Computed values

compound; space group; lab value; functional; remark; result
GeSeS; Ima2; GeSeS (β): density 3.6 g/cm³ (after shock compression); PBE+D3(BJ); -; "ρ_calc 3.784 g cm⁻³; mean nearest-neighbour (NN) spacing 2.297 Å; lattice parameter a 5.995 Å; lattice parameter b 5.884 Å; c-axis lattice parameter 9.139 Å; average distance from Se to its 2 nearest neighbors 2.381 Å"
Ga7P4Sb3; R3; -; PBE; -; "ρ_calc 4.764 g cm⁻³; mean nearest-neighbour (NN) spacing 2.452 Å; lattice parameter a 10.84 Å; c-axis lattice parameter 10.04 Å; average distance from P to its 4 nearest neighbors 2.416 Å"
Mg2CdZn3O6; C2; -; PBE; -; "ρ_calc 4.851 g cm⁻³; mean nearest-neighbour (NN) spacing 2.006 Å; lattice parameter a 10.42 Å; lattice parameter b 4.720 Å; c-axis lattice parameter 6.622 Å; β (conventional cell) 107.7 degrees"
GeSc2Te2S2; I-4m2; -; LDA; -; "ρ_calc 5.000 g cm⁻³; mean nearest-neighbour (NN) spacing 2.648 Å; lattice parameter a 5.591 Å; c-axis lattice parameter 10.24 Å; average distance from Te to its 4 nearest neighbors 2.807 Å; average distance from S to its 4 nearest neighbors 2.678 Å"
SnPbSe2; P4/mmm; -; PBEsol; -; "ρ_calc 7.381 g cm⁻³; mean nearest-neighbour (NN) spacing 3.007 Å; average distance from Pb to its 6 nearest neighbors 3.008 Å; average distance from Sn to its 6 nearest neighbors 3.008 Å"
In2AlGaTe4; P3m1; -; r²SCAN+D3(BJ); -; "ρ_calc 5.213 g cm⁻³; mean nearest-neighbour (NN) spacing 2.692 Å; lattice parameter a 4.186 Å; c-axis lattice parameter 17.57 Å; average distance from Ga to its 4 nearest neighbors 2.649 Å; average distance from Al to its 4 nearest neighbors 2.642 Å"
L12 NiPt3; Pm-3m; -; PBEsol; -; "ρ_calc 19.11 g cm⁻³; mean nearest-neighbour (NN) spacing 2.704 Å; lattice parameter a 3.825 Å; average distance from Pt to its 12 nearest neighbors 2.704 Å; average distance from Ni to its 12 nearest neighbors 2.704 Å"
Al5In3P4As4; P1; -; r2SCAN; -; "ρ_calc 3.989 g cm⁻³; mean nearest-neighbour (NN) spacing 2.434 Å; lattice parameter a 7.021 Å; lattice parameter b 8.096 Å; c-axis lattice parameter 8.097 Å; average distance from In to its 4 nearest neighbors 2.571 Å"
Al4Hf2C5; R-3m; -; PBEsol; -; "ρ_calc 6.773 g cm⁻³; mean nearest-neighbour (NN) spacing 2.076 Å; lattice parameter a 3.311 Å; c-axis lattice parameter 40.68 Å; average distance from Hf to its 6 nearest neighbors 2.335 Å"
BaSrZrMnO6; Pmmm; -; PBE; not the ground state; "ρ_calc 5.883 g cm⁻³; mean nearest-neighbour (NN) spacing 2.138 Å; lattice parameter a 4.112 Å; lattice parameter b 5.658 Å; c-axis lattice parameter 5.666 Å; average distance from Sr to its 12 nearest neighbors 2.845 Å"
Sn2SiGeO8; P1; -; PBE; -; "ρ_calc 3.238 g cm⁻³; mean nearest-neighbour (NN) spacing 1.776 Å; lattice parameter a 5.135 Å; lattice parameter b 7.129 Å; c-axis lattice parameter 7.459 Å; average distance from Si to its 4 nearest neighbors 1.638 Å"
AgAu3Cd4Sb4; P-43m; -; PBE; -; "ρ_calc 9.117 g cm⁻³; mean nearest-neighbour (NN) spacing 2.887 Å; lattice parameter a 6.678 Å; average distance from Au to its 8 nearest neighbors 2.891 Å; average distance from Ag to its 8 nearest neighbors 2.893 Å"